Relaxed structures from a DFT study of H2 adsorbed on Ni/Si-terminated NiSi(111) precovered with 1.9 (EtCp) per nm²

They can include metastable forms and reference structures, such as a clean host or a free molecule. Learned potentials proposed many of the starting structures, and made any amorphous part.

A slab (C21H29Ni56Si64), relaxed in rev-vdW-DF2 with the first 68 atoms held:
170
Lattice="12.7812 0 0 -2.3901 12.0786 0 0 0 27.5" pbc="T T F"
Si 12.391 1.375 6
Si 5.402 4.395 6
Si 11.195 7.415 6
Si 4.207 10.434 6
Ni 7.761 0.351 6.214
Ni 0.773 3.371 6.214
Ni 6.566 6.391 6.214
Ni -0.422 9.41 6.214
Si 2.795 2.331 6.349
Si 8.588 5.351 6.349
Si 1.6 8.37 6.349
Si 7.393 11.39 6.349
Si 8.068 2.721 6.425
Si 1.08 5.741 6.425
Si 6.873 8.76 6.425
Si -0.115 11.78 6.425
Ni 10.09 1.681 6.56
Ni 3.102 4.701 6.56
Ni 8.895 7.721 6.56
Ni 1.907 10.74 6.56
Si 5.46 0.657 6.774
Si 11.253 3.677 6.774
Si 4.265 6.697 6.774
Si 10.058 9.716 6.774
Ni 4.741 2.824 7.511
Ni 10.534 5.844 7.511
Ni 3.546 8.863 7.511
Ni 9.339 11.883 7.511
Ni 1.213 1.257 7.78
Ni 7.007 4.277 7.78
Ni 0.018 7.296 7.78
Ni 5.811 10.316 7.78
Si 7.483 0.404 8.517
Si 0.494 3.424 8.517
Si 6.288 6.443 8.517
Si -0.701 9.463 8.517
Ni 8.646 2.4 8.731
Ni 1.658 5.42 8.731
Ni 7.451 8.439 8.731
Ni 0.463 11.459 8.731
Si 10.668 1.36 8.866
Si 3.16 1.75 8.942
Si 3.68 4.379 8.866
Si 8.953 4.77 8.942
Si 9.473 7.399 8.866
Si 1.965 7.789 8.942
Si 2.485 10.419 8.866
Si 7.758 10.809 8.942
Ni 5.182 0.71 9.077
Ni 10.975 3.73 9.077
Ni 3.987 6.749 9.077
Ni 9.78 9.769 9.077
Si 6.345 2.706 9.291
Si -0.643 5.725 9.291
Si 5.15 8.745 9.291
Si -1.838 11.765 9.291
Ni -0.167 1.853 10.028
Ni 5.627 4.873 10.028
Ni -1.362 7.892 10.028
Ni 4.432 10.912 10.028
Ni 9.087 0.286 10.296
Ni 2.099 3.305 10.296
Ni 7.892 6.325 10.296
Ni 0.903 9.345 10.296
Si 8.368 2.453 11.033
Si 1.38 5.472 11.033
Si 7.173 8.492 11.033
Si 0.185 11.512 11.033
Ni 3.735 1.426 11.235
Ni 8.342 10.503 11.244
Ni 9.538 4.466 11.274
Ni 2.54 7.494 11.264
Si 5.738 0.366 11.411
Si 11.549 3.375 11.416
Si 4.523 6.396 11.42
Si 9.832 6.837 11.414
Si 10.347 9.448 11.406
Si 2.86 9.825 11.438
Si 11.046 0.76 11.506
Si 4.043 3.771 11.472
Ni 6.081 2.715 11.566
Ni -0.938 5.742 11.553
Ni 4.885 8.758 11.571
Ni -2.095 11.797 11.603
Si 7.254 4.73 11.727
Si 6.077 10.77 11.728
Si 1.448 1.737 11.776
Si 0.267 7.736 11.8
Ni 0.706 3.903 12.538
Ni 7.641 0.879 12.597
Ni 6.423 6.921 12.599
Ni -0.529 9.924 12.612
Ni 9.948 2.343 12.831
Ni 2.95 5.307 12.848
Ni 8.723 8.375 12.802
Ni 1.75 11.366 12.801
Si 3.412 1.314 13.642
Ni 10.269 6.417 13.607
Ni 3.399 9.412 13.646
Si 8.02 10.454 13.645
Ni 11.605 0.425 13.742
Ni 4.617 3.358 13.68
Si 9.133 4.374 13.652
Si 2.226 7.381 13.66
Ni 6.849 4.692 13.871
Si -0.565 5.325 13.913
Ni 5.682 10.739 13.864
Ni 1.082 1.727 13.959
Si 6.776 2.486 14.026
Si 11.889 2.819 14.025
Ni -0.115 7.581 13.991
Si 5.55 8.537 14.021
Si 10.65 8.711 13.954
Si 3.641 11.722 14.037
Si 4.829 5.689 14.054
Si -1.363 11.584 14.074
Si 9.33 0.633 14.222
Si 2.399 3.541 14.23
Si 8.072 6.697 14.229
Si 1.168 9.659 14.208
C 7.135 1.64 15.739
C 5.894 7.701 15.746
C -1.026 10.631 15.749
C 6.203 0.401 15.837
C 10.836 9.377 15.762
C 4.995 6.441 15.852
C 0.413 10.064 15.944
C 8.569 1.076 15.957
C 7.339 7.166 15.968
H 5.219 0.631 16.274
H 4.002 6.643 16.281
H 9.87 9.545 16.266
C -1.09 8.295 16.37
H 9.227 1.786 16.482
H 6.899 2.365 16.539
H 7.988 7.9 16.472
H 5.642 8.428 16.54
C 0.206 8.689 16.528
H 7.614 10.55 16.472
H 1.066 10.72 16.543
H 9.033 4.92 16.627
C 5.841 5.475 16.631
H 0.868 5.919 16.588
H 2.234 8.059 16.562
H -1.277 11.312 16.583
C 4.643 11.486 16.598
C 7.131 5.877 16.725
H 11.291 7.328 16.678
C 5.946 11.852 16.685
H 5.453 4.532 17.023
H 4.238 10.546 16.982
H 11.56 3.529 17.173
C 1.328 7.958 17.193
C 7.063 11.057 17.292
H 10.986 0.527 17.443
C 8.262 5.158 17.389
C 1.067 6.489 17.511
H 7.904 4.193 17.786
H 11.358 3.508 17.899
H 6.637 10.255 17.918
H 1.937 6.036 18.008
H 9.325 6.925 18.13
H 1.574 8.513 18.121
C 8.068 11.89 18.093
H 0.199 6.367 18.177
C 8.92 5.974 18.51
H 8.827 11.24 18.554
H 9.962 0.379 18.895
H 9.752 5.415 18.963
H 8.194 6.212 19.302

A slab (C21H29Ni56Si64), relaxed in rev-vdW-DF2 with the first 68 atoms held:
170
Lattice="12.7812 0 0 -2.3901 12.0786 0 0 0 27.5" pbc="T T F"
Si 12.391 1.375 6
Si 5.402 4.395 6
Si 11.195 7.415 6
Si 4.207 10.434 6
Ni 7.761 0.351 6.214
Ni 0.773 3.371 6.214
Ni 6.566 6.391 6.214
Ni -0.422 9.41 6.214
Si 2.795 2.331 6.349
Si 8.588 5.351 6.349
Si 1.6 8.37 6.349
Si 7.393 11.39 6.349
Si 8.068 2.721 6.425
Si 1.08 5.741 6.425
Si 6.873 8.76 6.425
Si -0.115 11.78 6.425
Ni 10.09 1.681 6.56
Ni 3.102 4.701 6.56
Ni 8.895 7.721 6.56
Ni 1.907 10.74 6.56
Si 5.46 0.657 6.774
Si 11.253 3.677 6.774
Si 4.265 6.697 6.774
Si 10.058 9.716 6.774
Ni 4.741 2.824 7.511
Ni 10.534 5.844 7.511
Ni 3.546 8.863 7.511
Ni 9.339 11.883 7.511
Ni 1.213 1.257 7.78
Ni 7.007 4.277 7.78
Ni 0.018 7.296 7.78
Ni 5.811 10.316 7.78
Si 7.483 0.404 8.517
Si 0.494 3.424 8.517
Si 6.288 6.443 8.517
Si -0.701 9.463 8.517
Ni 8.646 2.4 8.731
Ni 1.658 5.42 8.731
Ni 7.451 8.439 8.731
Ni 0.463 11.459 8.731
Si 10.668 1.36 8.866
Si 3.16 1.75 8.942
Si 3.68 4.379 8.866
Si 8.953 4.77 8.942
Si 9.473 7.399 8.866
Si 1.965 7.789 8.942
Si 2.485 10.419 8.866
Si 7.758 10.809 8.942
Ni 5.182 0.71 9.077
Ni 10.975 3.73 9.077
Ni 3.987 6.749 9.077
Ni 9.78 9.769 9.077
Si 6.345 2.706 9.291
Si -0.643 5.725 9.291
Si 5.15 8.745 9.291
Si -1.838 11.765 9.291
Ni -0.167 1.853 10.028
Ni 5.627 4.873 10.028
Ni -1.362 7.892 10.028
Ni 4.432 10.912 10.028
Ni 9.087 0.286 10.296
Ni 2.099 3.305 10.296
Ni 7.892 6.325 10.296
Ni 0.903 9.345 10.296
Si 8.368 2.453 11.033
Si 1.38 5.472 11.033
Si 7.173 8.492 11.033
Si 0.185 11.512 11.033
Ni 2.549 7.484 11.244
Ni 8.333 10.485 11.235
Ni 3.745 1.447 11.273
Ni 9.528 4.474 11.264
Si 5.756 0.354 11.417
Si 11.512 3.377 11.42
Si 4.039 3.817 11.414
Si 4.554 6.429 11.406
Si 9.849 6.805 11.438
Si 10.336 9.425 11.411
Si 11.031 0.751 11.471
Si 2.863 9.819 11.507
Ni 6.05 2.722 11.553
Ni -0.907 5.739 11.572
Ni 4.893 8.778 11.604
Ni -2.102 11.774 11.566
Si 1.461 1.711 11.726
Si 0.284 7.75 11.728
Si 7.255 4.716 11.801
Si 6.046 10.797 11.776
Ni 7.694 0.883 12.538
Ni 0.63 3.902 12.599
Ni 6.459 6.905 12.613
Ni -0.543 9.938 12.597
Ni 9.938 2.288 12.848
Ni 2.93 5.355 12.802
Ni 8.739 8.347 12.8
Ni 1.765 11.402 12.832
Ni 4.477 3.397 13.606
Ni 10.389 6.391 13.646
Si 2.228 7.434 13.646
Si 8.011 10.374 13.64
Ni 11.605 0.339 13.679
Si 3.34 1.355 13.65
Si 9.215 4.362 13.66
Ni 3.422 9.485 13.744
Ni 1.055 1.671 13.87
Si 6.424 2.306 13.914
Ni -0.11 7.719 13.864
Ni 6.875 4.562 13.995
Si -0.241 5.517 14.024
Si 4.858 5.691 13.953
Si 10.63 8.701 14.038
Ni 5.679 10.786 13.959
Si -1.41 11.544 14.026
Si 3.704 11.88 14.034
Si 11.816 2.67 14.054
Si 5.625 8.565 14.075
Si 9.385 0.522 14.228
Si 2.28 3.675 14.227
Si 8.158 6.642 14.208
Si 1.146 9.691 14.222
C 0.105 4.678 15.748
C -1.05 10.698 15.739
C 5.045 6.355 15.761
C 5.963 7.61 15.75
C 10.801 9.458 15.838
C 11.985 3.419 15.853
C 7.403 7.046 15.944
C 1.548 4.14 15.968
C 0.384 10.135 15.957
H 10.992 3.622 16.283
H 4.081 6.52 16.268
H 9.817 9.688 16.274
C 5.904 5.272 16.363
H 2.199 4.871 16.475
H -0.146 5.404 16.544
C 7.199 5.669 16.523
H 1.826 7.538 16.479
H 8.055 7.702 16.544
H 1.043 10.848 16.48
H -1.288 11.423 16.539
H 3.229 1.87 16.605
C 0.048 2.45 16.628
H 7.872 2.901 16.588
H 9.229 5.046 16.561
H 5.712 8.289 16.585
C -1.15 8.467 16.601
C 1.34 2.847 16.722
H 5.506 4.303 16.67
C 0.153 8.834 16.688
H 12.44 1.506 17.018
H 11.227 7.527 16.986
C 8.322 4.942 17.191
H 7.277 10.542 17.171
C 1.269 8.042 17.298
C 2.469 2.118 17.376
C 8.067 3.472 17.51
H 2.795 9.596 17.463
H 2.104 1.159 17.779
H 7.55 10.265 17.817
H 0.843 7.236 17.919
H 8.938 3.023 18.009
H 3.561 3.873 18.103
H 8.564 5.499 18.118
C 2.268 8.875 18.107
H 7.198 3.349 18.175
C 3.152 2.927 18.488
H 3.028 8.226 18.567
H 3.984 2.358 18.928
H 1.766 9.435 18.91
H 2.44 3.171 19.291

A slab (C21H29Ni56Si64), relaxed in rev-vdW-DF2 with the first 68 atoms held:
170
Lattice="12.7812 0 0 -2.3901 12.0786 0 0 0 27.5" pbc="T T F"
Si 12.391 1.375 6
Si 5.402 4.395 6
Si 11.195 7.415 6
Si 4.207 10.434 6
Ni 7.761 0.351 6.214
Ni 0.773 3.371 6.214
Ni 6.566 6.391 6.214
Ni -0.422 9.41 6.214
Si 2.795 2.331 6.349
Si 8.588 5.351 6.349
Si 1.6 8.37 6.349
Si 7.393 11.39 6.349
Si 8.068 2.721 6.425
Si 1.08 5.741 6.425
Si 6.873 8.76 6.425
Si -0.115 11.78 6.425
Ni 10.09 1.681 6.56
Ni 3.102 4.701 6.56
Ni 8.895 7.721 6.56
Ni 1.907 10.74 6.56
Si 5.46 0.657 6.774
Si 11.253 3.677 6.774
Si 4.265 6.697 6.774
Si 10.058 9.716 6.774
Ni 4.741 2.824 7.511
Ni 10.534 5.844 7.511
Ni 3.546 8.863 7.511
Ni 9.339 11.883 7.511
Ni 1.213 1.257 7.78
Ni 7.007 4.277 7.78
Ni 0.018 7.296 7.78
Ni 5.811 10.316 7.78
Si 7.483 0.404 8.517
Si 0.494 3.424 8.517
Si 6.288 6.443 8.517
Si -0.701 9.463 8.517
Ni 8.646 2.4 8.731
Ni 1.658 5.42 8.731
Ni 7.451 8.439 8.731
Ni 0.463 11.459 8.731
Si 10.668 1.36 8.866
Si 3.16 1.75 8.942
Si 3.68 4.379 8.866
Si 8.953 4.77 8.942
Si 9.473 7.399 8.866
Si 1.965 7.789 8.942
Si 2.485 10.419 8.866
Si 7.758 10.809 8.942
Ni 5.182 0.71 9.077
Ni 10.975 3.73 9.077
Ni 3.987 6.749 9.077
Ni 9.78 9.769 9.077
Si 6.345 2.706 9.291
Si -0.643 5.725 9.291
Si 5.15 8.745 9.291
Si -1.838 11.765 9.291
Ni -0.167 1.853 10.028
Ni 5.627 4.873 10.028
Ni -1.362 7.892 10.028
Ni 4.432 10.912 10.028
Ni 9.087 0.286 10.296
Ni 2.099 3.305 10.296
Ni 7.892 6.325 10.296
Ni 0.903 9.345 10.296
Si 8.368 2.453 11.033
Si 1.38 5.472 11.033
Si 7.173 8.492 11.033
Si 0.185 11.512 11.033
Ni 3.734 1.426 11.236
Ni 8.342 10.503 11.244
Ni 9.539 4.466 11.273
Ni 2.539 7.494 11.264
Si 5.738 0.367 11.411
Si 11.55 3.374 11.417
Si 4.523 6.396 11.421
Si 9.832 6.837 11.414
Si 10.346 9.448 11.407
Si 2.86 9.825 11.437
Si 11.046 0.76 11.506
Si 4.043 3.771 11.473
Ni 6.081 2.716 11.566
Ni -0.938 5.742 11.553
Ni 4.885 8.758 11.571
Ni -2.095 11.797 11.603
Si 7.255 4.73 11.724
Si 6.077 10.77 11.727
Si 1.447 1.738 11.777
Si 0.267 7.735 11.802
Ni 0.706 3.904 12.54
Ni 7.64 0.88 12.597
Ni 6.424 6.92 12.596
Ni -0.529 9.924 12.612
Ni 9.948 2.343 12.831
Ni 2.951 5.308 12.85
Ni 8.722 8.373 12.803
Ni 1.75 11.367 12.799
Si 3.412 1.315 13.642
Ni 10.269 6.417 13.607
Ni 3.4 9.412 13.644
Si 8.02 10.454 13.645
Ni 11.605 0.426 13.743
Ni 4.617 3.358 13.682
Si 9.132 4.374 13.651
Si 2.226 7.382 13.66
Ni 6.847 4.689 13.866
Si -0.565 5.327 13.914
Ni 5.682 10.741 13.864
Ni 1.081 1.728 13.96
Si 6.775 2.485 14.028
Si 11.888 2.821 14.033
Ni -0.114 7.582 13.995
Si 5.553 8.538 14.015
Si 10.65 8.711 13.954
Si 3.641 11.722 14.037
Si 4.829 5.689 14.057
Si -1.364 11.585 14.073
Si 9.33 0.633 14.221
Si 2.398 3.541 14.229
Si 8.071 6.692 14.229
Si 1.169 9.662 14.207
C 7.135 1.638 15.741
C 5.895 7.706 15.741
C -1.026 10.632 15.748
C 6.204 0.398 15.838
C 10.838 9.376 15.761
C 4.992 6.45 15.852
C 0.414 10.069 15.943
C 8.569 1.074 15.957
C 7.337 7.166 15.968
H 5.22 0.627 16.277
H 3.997 6.659 16.274
H 9.874 9.541 16.268
C -1.083 8.294 16.365
H 9.228 1.784 16.483
H 6.899 2.363 16.541
H 7.989 7.901 16.468
H 5.645 8.438 16.53
C 0.211 8.693 16.525
H 7.608 10.538 16.466
H 1.067 10.726 16.542
H 9.008 4.899 16.633
C 5.83 5.489 16.644
H 0.899 5.926 16.591
H 2.244 8.078 16.569
H -1.278 11.312 16.582
C 4.645 11.483 16.597
C 7.122 5.884 16.736
H 11.301 7.326 16.673
C 5.948 11.849 16.683
H 5.438 4.549 17.041
H 4.241 10.541 16.98
C 1.336 7.97 17.195
C 7.065 11.052 17.288
H 10.996 0.516 17.422
C 8.249 5.159 17.4
C 1.086 6.499 17.514
H 7.88 4.206 17.814
H 6.64 10.255 17.92
H 1.957 6.056 18.018
H 9.345 6.919 18.107
H 1.573 8.528 18.123
C 8.08 11.884 18.078
H 0.214 6.372 18.174
C 8.932 5.98 18.503
H 8.839 11.232 18.535
H 4.788 7.475 18.788
H 9.983 0.376 18.883
H 9.761 5.414 18.952
H 4.361 7.94 19.198
H 8.219 6.237 19.301
